{"formula": "Cs2AuSn2", "sg": "C2/c", "xc": "r2SCAN", "width of the hyperbolic range of photon energy [eV]": 0.00, "chroma C*": 4, "lightness L*": 66, "redness a*": -1, "yellowness b*": -3, "least plasma energy over polarisations [eV]": 1.32}
{"formula": "V2Ni", "sg": "I4/mcm", "xc": "r2SCAN", "width of the hyperbolic range of photon energy [eV]": 0.00, "chroma C*": 1, "lightness L*": 82, "redness a*": 1, "yellowness b*": 0.00, "least plasma energy over polarisations [eV]": 3.05}
{"formula": "trigonal In2Te", "sg": "P-3m1", "xc": "r²SCAN+rVV10", "width of the hyperbolic range of photon energy [eV]": 0.37, "chroma C*": 7, "lightness L*": 66, "redness a*": -2, "yellowness b*": -7, "least plasma energy over polarisations [eV]": 1.55}
{"formula": "hexagonal CaZnGa", "sg": "P-6m2", "xc": "r2SCAN", "width of the hyperbolic range of photon energy [eV]": 0.00, "chroma C*": 16, "lightness L*": 83, "redness a*": 3, "yellowness b*": 16, "least plasma energy over polarisations [eV]": 4.29}
{"formula": "BiSn2Te2", "sg": "R-3m", "xc": "r2SCAN", "width of the hyperbolic range of photon energy [eV]": 0.00, "chroma C*": 2, "lightness L*": 90, "redness a*": 1, "yellowness b*": -2, "least plasma energy over polarisations [eV]": 6.38}
{"formula": "SrZnH", "sg": "Pnma", "xc": "r²SCAN+rVV10", "width of the hyperbolic range of photon energy [eV]": 0.95, "chroma C*": 6, "lightness L*": 68, "redness a*": 6, "yellowness b*": 1, "least plasma energy over polarisations [eV]": 0.97}
{"formula": "Sr3In", "sg": "Fm-3m", "xc": "r2SCAN", "width of the hyperbolic range of photon energy [eV]": 0.00, "chroma C*": 7, "lightness L*": 77, "redness a*": 6, "yellowness b*": -3, "least plasma energy over polarisations [eV]": 2.81}
{"formula": "tetragonal BaNi2Ge2", "sg": "I4/mmm", "xc": "r2SCAN", "width of the hyperbolic range of photon energy [eV]": 0.00, "chroma C*": 11, "lightness L*": 71, "redness a*": 9, "yellowness b*": 6, "least plasma energy over polarisations [eV]": 3.26}
{"formula": "cubic ScPt2In", "sg": "Fm-3m", "xc": "r2SCAN", "width of the hyperbolic range of photon energy [eV]": 0.00, "chroma C*": 30, "lightness L*": 75, "redness a*": 18, "yellowness b*": 24, "least plasma energy over polarisations [eV]": 6.45}
{"formula": "hexagonal CaZnSi", "sg": "P6_3/mmc", "xc": "r2SCAN", "width of the hyperbolic range of photon energy [eV]": 0.00, "chroma C*": 13, "lightness L*": 80, "redness a*": -4, "yellowness b*": 12, "least plasma energy over polarisations [eV]": 1.21}
{"formula": "tetragonal SrMgPd", "sg": "P4/nmm", "xc": "r2SCAN", "width of the hyperbolic range of photon energy [eV]": 0.00, "chroma C*": 13, "lightness L*": 83, "redness a*": 5, "yellowness b*": 12, "least plasma energy over polarisations [eV]": 2.84}
{"formula": "tetragonal Li9Hg", "sg": "P4/mmm", "xc": "r2SCAN", "width of the hyperbolic range of photon energy [eV]": 0.00, "chroma C*": 0.00, "lightness L*": 97, "redness a*": 0.00, "yellowness b*": 0.00, "least plasma energy over polarisations [eV]": 5.62}
{"formula": "cubic Sr2Pd6B", "sg": "Fm-3m", "xc": "r2SCAN", "width of the hyperbolic range of photon energy [eV]": 0.00, "chroma C*": 7, "lightness L*": 75, "redness a*": 0.00, "yellowness b*": 7, "least plasma energy over polarisations [eV]": 3.99}
{"formula": "tetragonal Ba2Zn", "sg": "I4/mmm", "xc": "r²SCAN+rVV10", "width of the hyperbolic range of photon energy [eV]": 0.00, "chroma C*": 10, "lightness L*": 78, "redness a*": 0.00, "yellowness b*": 10, "least plasma energy over polarisations [eV]": 3.10}
{"formula": "tetragonal NaCa4Pb13Sb2", "sg": "P4/m", "xc": "r2SCAN", "width of the hyperbolic range of photon energy [eV]": 0.00, "chroma C*": 2, "lightness L*": 92, "redness a*": 0.00, "yellowness b*": 2, "least plasma energy over polarisations [eV]": 3.56}
{"formula": "tetragonal CaNi2Si2", "sg": "I4/mmm", "xc": "r2SCAN", "width of the hyperbolic range of photon energy [eV]": 0.00, "lightness L*": 72, "least plasma energy over polarisations [eV]": 5.46, "plasmonic quality −ε1/ε2 at 633 nm": 0.35, "contrast of the reflectance between polarisations at 633 nm [points]": 14, "ratio of the second-greatest to the greatest of the three principal plasma energies": 1}